Computed values

an O vacancy near the interface of amorphous Al2O3 on amorphous SiO2, 2.1 Å into the amorphous Al2O3 from interface 1
functional: r2SCAN
remark: one site in one model; shallow levels aren't counted; a lower structure may be missing
stable charge with the Fermi level at the VBM of amorphous Al2O3: 2 e
stable charge with the Fermi level at the CBM of amorphous Al2O3: 0.00 e